{"formula": "Cu₅InSi₂Se₈", "sg": "P1, No. 1", "xc": "HSEsol", "volume [Å³/atom]": 21}
{"formula": "HgCd₂Se₂S", "sg": "Cmc2₁, No. 36", "xc": "DFT-r2SCAN", "electronic permittivity by r2SCAN": 7.28}
{"formula": "Lu₂Fe₃O₇", "sg": "Pnnm, No. 58", "xc": "DFT-r2SCAN", "bulk modulus [GPa]": 162}
{"formula": "SrMgSbCl", "sg": "R3̄m, No. 166", "xc": "r2SCAN+rVV10", "shear modulus [GPa]": 24, "Young's modulus [GPa]": 59}
{"formula": "CsNi16Al10Te2", "sg": "P4/mmm", "xc": "DFT-PBEsol", "volume [Å³/atom]": 14}
{"formula": "calcite-type InBO₃", "case": "missing O atom", "xc": "r2SCAN, against HSE06's band edges", "defect's donor level, below the conduction-band bottom [eV]": 1.94, "defect's deepest level, from the nearer band edge [eV]": 1.94}
{"formula": "BaNd₂Sc₂O₇", "sg": "P4₂/mnm, No. 136", "xc": "DFT-r2SCAN", "shear modulus [GPa]": 76, "Young's modulus [GPa]": 194}
{"formula": "WMoPt₄", "sg": "Pmmm, No. 47", "xc": "DFT-r2SCAN", "net magnetic moment [μB/atom]": 0.0}
{"formula": "LiScSe₂", "sg": "R3̄m, No. 166", "xc": "r2SCAN+rVV10", "net magnetic moment [μB/atom]": 0.0}
{"formula": "ThBi2", "sg": "P4/nmm", "xc": "r2SCAN+rVV10", "mean energy of a set of vacancies [eV]": 1.63}
{"formula": "B₂O₃", "sg": "R3̄, No. 148", "xc": "DFT-HSE06", "calculated least direct gap [eV]": 6.67}
{"formula": "HfTaRu2", "sg": "Fm-3m", "xc": "DFT-r2SCAN", "density [g/cm³]": 14.37, "energy above competing phases [meV/atom]": 56, "cohesive energy [eV/atom]": 7.32, "states at Fermi level [per eV per atom]": 0.76}
{"formula": "CdBeTe2", "sg": "Cc", "xc": "DFT-HSE06", "calculated least direct gap [eV]": 2.72}
{"formula": "LiNiSn", "sg": "F4̄3m, No. 216", "xc": "r2SCAN+rVV10", "bulk modulus [GPa]": 75}
{"formula": "TaGaAs", "sg": "P4/nmm, No. 129", "xc": "DFT-r2SCAN", "formation energy [eV/atom]": -0.4}
{"formula": "Ca6Mg6Pd6H", "sg": "P-6", "case": "no spin", "xc": "DFT-r2SCAN", "density [g/cm³]": 4.22, "cohesive energy [eV/atom]": 3.19, "states at Fermi level [per eV per atom]": 0.306}
{"formula": "Co₃AlSi₃", "sg": "Ia3̄d, No. 230", "xc": "DFT-r2SCAN", "remark": "the magnetic order is undecided", "net magnetic moment [μB/atom]": 0.0}
{"formula": "Na₂Ta₆C₇", "sg": "R3̄m, No. 166", "xc": "DFT-r2SCAN", "density [g/cm³]": 10.45, "energy above competing phases [meV/atom]": 148, "cohesive energy [eV/atom]": 7.25, "states at Fermi level [per eV per atom]": 0.16}
{"formula": "Ti₂VN₃", "sg": "P6₃/mmc, No. 194", "xc": "DFT-r2SCAN", "volume [Å³/atom]": 9}
{"formula": "CaHf7S12", "sg": "Cmcm", "xc": "DFT-r2SCAN", "net magnetic moment [μB/atom]": 0.0}
{"formula": "Sb₉Te", "sg": "R3̄m, No. 166", "xc": "r2SCAN+rVV10", "formation energy [eV/atom]": 0.0}
{"formula": "LuCdAsSe", "sg": "P6₃mc, No. 186", "xc": "r2SCAN+rVV10", "volume [Å³/atom]": 25}
{"formula": "CrBO3", "sg": "Pnma", "xc": "DFT-HSE06", "net magnetic moment [μB/atom]": 0.0}
{"formula": "AgW₁₉Te₆Se₃₂", "sg": "R3, No. 146", "xc": "r2SCAN+rVV10", "density [g/cm³]": 8.77, "cohesive energy [eV/atom]": 5.02, "states at Fermi level [per eV per atom]": 0.165}
{"formula": "FeAlSi", "sg": "I4mm, No. 107", "xc": "DFT-r2SCAN", "remark": "the magnetic order is undecided", "largest atomic moment [μB]": 1.31, "magnetisation [T]": 0.00, "size of the spin polarisation at Fermi level [%]": 0.00, "lead of parallel spins over the best other order [meV per magnetic atom]": -4}
{"formula": "Ba4B11O20F", "sg": "Cmc21", "case": "(001) surface", "xc": "DFT-r2SCAN", "remark": "perhaps lowered by a distortion", "surface energy [J/m2]": 1.1}
{"formula": "Ag₁₃Zn₂", "sg": "P1̄, No. 2", "xc": "DFT-r2SCAN", "density [g/cm³]": 9.86, "energy above competing phases [meV/atom]": 48, "cohesive energy [eV/atom]": 2.65, "states at Fermi level [per eV per atom]": 0.28}
{"formula": "TeClF₅", "sg": "P1, No. 1", "case": "(011) surface plane", "xc": "r2SCAN+rVV10", "surface energy [J/m2]": 0.1}
{"formula": "Na₂MgTi(PO₄)₂(SO₄)", "sg": "Cc, No. 9", "xc": "DFT-HSE06", "calculated least direct gap [eV]": 3.85}
{"formula": "Zr₅Si₂P₂", "sg": "Cmce, No. 64", "xc": "DFT-r2SCAN", "shear modulus [GPa]": 56, "Young's modulus [GPa]": 149}
{"formula": "Sc₇Sb₃Te₆", "sg": "P3̄1m, No. 162", "xc": "r2SCAN+rVV10", "density [g/cm³]": 5.37, "energy above competing phases [meV/atom]": 6, "cohesive energy [eV/atom]": 4.63, "states at Fermi level [per eV per atom]": 0.11}
{"formula": "Ti₂Ru₄SnGe", "sg": "P4/mmm, No. 123", "xc": "DFT-HSE06", "calculated band gap [eV]": 0.7}